Calculated properties

K₃Ag₃MgBr₈ [R3̄m] / r2SCAN+rVV10 shifted to the HSE06 gap / refractive index at 589 nm (across c) 1.86 / refractive index at 589 nm (along c) 1.83
Cd(BF₄)I [C2/m] / r2SCAN+rVV10 shifted to the HSE06 gap / onset of direct absorption at 1 per μm 4.55 eV / computed onset above band gap 0.42 eV / onset of direct absorption at 10 per μm 5.07 eV / direct absorption at 589 nm 0.00 per μm / efficiency of an ideal solar cell 0.5 μm thick by direct absorption 0.0 %
SrCuAlTe₃ [P2₁/m] / DFT-HSE06 / computed least direct gap 0.98 eV / computed band gap with spin-orbit coupling 0.82 eV / computed least direct gap with spin-orbit coupling 0.92 eV
SrAu₃Ga₅ [Cmcm] / DFT-r2SCAN / plasma frequency 4.11 eV / rms Fermi velocity 7.09 ×10⁵ m/s / resistivity times mean free path 21.7 ×10⁻¹⁶ Ω m² / lowest plasma frequency 3.62 eV / highest plasma frequency 4.58 eV / resistivity times mean free path along best axis 17.5 ×10⁻¹⁶ Ω m²